Simulation summary

Crystal, Symmetry, Method, Result
Y4NSe2S, P2/m, r²SCAN, interband ε2 (0.5 eV) 27; interband ε2 (0.75 eV) 28; interband ε2 (1 eV) 19; interband ε2 (1.25 eV) 15; interband ε2 (1.5 eV) 13; interband ε2 (2 eV) 7.1
Ca3InNi3, "Cmcm, no. 63", r²SCAN, interband ε2 (3 eV) 8.7; interband ε2 (5 eV) 2.8
Ru3Si2V, "P4/mmm, no. 123", r²SCAN, interband ε2 (0.5 eV) 20; interband ε2 (0.75 eV) 15; interband ε2 (1 eV) 17; interband ε2 (1.25 eV) 20; interband ε2 (1.5 eV) 22; interband ε2 (2 eV) 21
Ni6Al3Si, P21/m, r²SCAN, interband ε2 (0.5 eV) 67; interband ε2 (0.75 eV) 33; interband ε2 (1 eV) 22; interband ε2 (1.25 eV) 15; interband ε2 (1.5 eV) 13; interband ε2 (2 eV) 12
Al3CTa5, "P63/mcm, no. 193", r²SCAN, interband ε2 (0.5 eV) 63; interband ε2 (0.75 eV) 48; interband ε2 (1 eV) 35; interband ε2 (1.25 eV) 33; interband ε2 (1.5 eV) 26; interband ε2 (2 eV) 24
EuH6Pt, "R-3m, no. 166", r²SCAN, interband ε2 (0.5 eV) 5.0; interband ε2 (0.75 eV) 3.8; interband ε2 (1 eV) 3.3; interband ε2 (1.25 eV) 2.6; interband ε2 (1.5 eV) 1.7; interband ε2 (2 eV) 0.69
AgAu2In3Y3, "P-62m, no. 189", r²SCAN, interband ε2 (0.5 eV) 14; interband ε2 (0.75 eV) 16; interband ε2 (1 eV) 45; interband ε2 (1.25 eV) 46; interband ε2 (1.5 eV) 29; interband ε2 (2 eV) 22
Hf2AgIn, P4/mmm, r²SCAN, interband ε2 (0.5 eV) 49; interband ε2 (0.75 eV) 54; interband ε2 (1 eV) 45; interband ε2 (1.25 eV) 31; interband ε2 (1.5 eV) 21; interband ε2 (2 eV) 12
Al3Cr4, "I4/mmm, no. 139", r²SCAN, interband ε2 (0.5 eV) 5.2; interband ε2 (0.75 eV) 15; interband ε2 (1 eV) 16; interband ε2 (1.25 eV) 23; interband ε2 (1.5 eV) 28; interband ε2 (2 eV) 27
Tb2B2C3, Cmmm, r²SCAN, interband ε2 (3 eV) 12; interband ε2 (5 eV) 6.1
Au2BaGa2Hf, "P-6m2, no. 187", r²SCAN, interband ε2 (3 eV) 15; interband ε2 (5 eV) 6.1
bct tin, "I4/mmm, no. 139", r²SCAN, interband ε2 (3 eV) 7.4; interband ε2 (5 eV) 2.4
AuCa2Rh, "P4/mmm, no. 123", r²SCAN, interband ε2 (3 eV) 5.4; interband ε2 (5 eV) 5.4
ZrPd8Al2, C2/m, r²SCAN, interband ε2 (3 eV) 15; interband ε2 (5 eV) 6.5
Al4Mo2Yb, "I4/mmm, no. 139", r²SCAN, interband ε2 (3 eV) 13; interband ε2 (5 eV) 14
Hf3Zn5, Cmcm, r²SCAN, interband ε2 (3 eV) 11; interband ε2 (5 eV) 8.5
Au2Ga2HfZr, "P-6m2, no. 187", r²SCAN, interband ε2 (3 eV) 15; interband ε2 (5 eV) 9.6
CuLa2N2, "I4/mmm, no. 139", r²SCAN, interband ε2 (3 eV) 3.7; interband ε2 (5 eV) 5.3
Al2Ga8Zn, "P4/mmm, no. 123", r²SCAN, interband ε2 (0.5 eV) 341; interband ε2 (0.75 eV) 173; interband ε2 (1 eV) 99; interband ε2 (1.25 eV) 61; interband ε2 (1.5 eV) 37; interband ε2 (2 eV) 17
Zr3Co2CuAl3, P-62m, r²SCAN, interband ε2 (0.5 eV) 22; interband ε2 (0.75 eV) 32; interband ε2 (1 eV) 44; interband ε2 (1.25 eV) 34; interband ε2 (1.5 eV) 39; interband ε2 (2 eV) 31
Mn3Zn5, "Cmmm, no. 65", r²SCAN, interband ε2 (0.5 eV) 63; interband ε2 (0.75 eV) 39; interband ε2 (1 eV) 36; interband ε2 (1.25 eV) 35; interband ε2 (1.5 eV) 29; interband ε2 (2 eV) 23
As2CaPt5, "Immm, no. 71", r²SCAN, interband ε2 (0.5 eV) 69; interband ε2 (0.75 eV) 45; interband ε2 (1 eV) 29; interband ε2 (1.25 eV) 24; interband ε2 (1.5 eV) 21; interband ε2 (2 eV) 19
RhBi3, Im-3, r²SCAN+rVV10, interband ε2 (0.5 eV) 11; interband ε2 (0.75 eV) 25; interband ε2 (1 eV) 44; interband ε2 (1.25 eV) 45; interband ε2 (1.5 eV) 48; interband ε2 (2 eV) 32
AlHf3Zr2, "Cmmm, no. 65", r²SCAN, interband ε2 (0.5 eV) 80; interband ε2 (0.75 eV) 64; interband ε2 (1 eV) 46; interband ε2 (1.25 eV) 40; interband ε2 (1.5 eV) 32; interband ε2 (2 eV) 20